Calculated properties

V6CuP (space group P3); r²SCAN; density: 6.629 g/cm³; mean nearest-neighbour (NN) spacing: 2.367 angstrom; length of lattice vector a: 6.579 angstrom; c: 8.024 angstrom; average distance d_avg from Cu to the 12 nearest atoms: 2.632 angstrom